GaScYN₃ in P3m1, No. 156
functional: TPSS
calculated direct band gap: 1.842 eV

MgSe in P6₃mc, No. 186, on the lattice of MgS
functional: LDA
calculated direct band gap: 3.266 eV
observed: unstrained MgSe (zinc blende, F-43m): band gap = 4.05 eV (300 K)

Sr2TiSnO6 in I4/m
functional: mBJ
calculated direct band gap: 3.648 eV

beta-Ga₂O₃ in C2/m, No. 12
functional: r2SCAN
calculated direct band gap: 2.629 eV
observed: smallest direct gap = 4.9 eV (β, ARPES)

BiSbTe₃, nanosheet
functional: BLYP
remark: doubtful
calculated direct band gap: 1.126 eV

MgO in P4₂/mnm, No. 136
functional: GW (G₀W₀@PBE)
calculated direct band gap: 5.702 eV
observed: MgO (Fm-3m): band gap = 7.8 eV (direct)

ScAl4BN6 in P3m1, at 3 GPa
functional: PBE
calculated direct band gap: 2.427 eV

Na₃As in P6₃/mmc, No. 194
functional: HSE06
calculated direct band gap: 0.762 eV

chalcopyrite AlAgTe₂, +2.25% biaxial strain in the (001) plane, other dimensions held
functional: HSE06@PBE
calculated direct band gap: 1.678 eV
observed: unstrained AlAgTe2 (chalcopyrite, I-42d): band gap = 2.27 eV (300 K)

LiAgIn2Te4 in I-4
functional: HSE06@PBE
calculated direct band gap: 1.588 eV

Pb3HfTi2O9 in Pmm2
functional: revTPSS
calculated direct band gap: 2.386 eV

BeO in Fm-3m
functional: PBEsol
calculated direct band gap: 8.293 eV
observed: BeO (P63mc): band gap = 10.5 eV